Simulation summary

At the HSE06 hybrid DFT level, ordered Ga0.4Al0.6P in Cm, no. 8 (fixed Ga2Al3As5 cell) shows a calculated smallest direct gap of 2.545 eV.

At the PBEsol+DMFT level, MnMo3Ga4 in P4/mmm (remark: not the ground state) shows a largest lasting moment of a d shell in the paramagnet of 3.103 μB and a largest instantaneous moment of a d shell of 3.340 μB.

According to DFT-LDA, Cs2ScRuO6 in Fm-3m has a calculated band gap of 0.00 eV.

At the mBEEF level, Ge3Si6C in R3m shows a density of states within about 0.2 eV of the Fermi level of 0.033 states/eV per atom.

According to r2SCAN meta-GGA, Co2Ni9As in P4/mmm, no. 123 (-0.8% isotropic strain within the (001) plane) has a magnetic moment of 0.76 μB/atom.

At the r2SCAN meta-GGA level, Ti5WCo4 in P4/mmm, no. 123 shows a formation energy of -0.22 eV/atom.

At the r2SCAN+D3(BJ) level, C6H6Se4 in P21, no. 4 (at 1.5 GPa) shows a calculated band gap of 0.81 eV.

At the DFT (PBEsol) level, Ag5PO4F2 in Amm2, no. 38 (uniaxial strain ∥ [100]: +3%) shows an energy relative to the unstrained cell of 2.137 meV/atom and a uniaxial stress, positive in tension of 1.588 GPa.

According to rev-vdW-DF2, SnSe in I4/mmm (on the lattice of PbSe) has an onset of strong absorption (10 per μm) of 0.976 eV, a reflectance at 589 nm of 57.76 %, a refractive index at 589 nm of 4.613, an extinction coefficient at 589 nm of 3.489, a refractive index at 193 nm of 1.333 and an extinction coefficient at 193 nm of 1.310. Experiment gives unstrained SnSe (orthorhombic distorted rock salt, Pnma) a refractive index of 3.9 (300 K).

At the DFT (PBEsol) level, Tl2CuNiCl6 in P-3m1, no. 164 shows a magnetic moment of 0.10 μB/atom.

According to HSE06 hybrid DFT, Hf5Mn4Cu in P4/mmm, no. 123 has a density of states within about 0.2 eV of the Fermi level of 0.589 states/eV per atom, a spin polarisation near the Fermi level of -42.10 % and a largest spin moment on one atom of 3.409 μB.

According to r2SCAN meta-GGA, ordered Mg0.4Hg0.2Zn0.4Te in R3m, no. 160 has an electron effective mass of 0.10 m_e.

According to HSE06 hybrid DFT, Zr2FeSi2 in C2/m, no. 12 (uniaxial strain ∥ [001]: -1.5%) has a density of states within about 0.2 eV of the Fermi level of 0.262 states/eV per atom, an energy relative to the unstrained cell of 2.910 meV/atom and a uniaxial stress, positive in tension of -4.117 GPa.

At the r2SCAN meta-GGA level, InAl7As7P in Cm (at 6 GPa) shows a lattice constant a of 13.08 Å, a lattice constant b of 3.938 Å, a lattice constant c of 13.64 Å, a density of 4.122 g/cm³, a mean distance to the nearest neighbour of 2.390 Å and a shortest distance from Al to its first shell of neighbours of 2.332 Å.

According to MACE-MPA-0 (machine-learned potential), AgCu3Bi3 in I4mm, no. 107 has an elastic constant C44 of 7.26 GPa, a Poisson's ratio (Hill average) of 0.387, a longitudinal speed of sound in a polycrystal of 2.431 km/s, a transverse speed of sound in a polycrystal of 1.045 km/s and an elastic Debye temperature of 126.4 K.

At the BEEF-vdW level, lutetium trifluoride (LuF3) in P63/mmc, no. 194 shows a hole mass (harmonic mean over directions) of 2.557 m_e.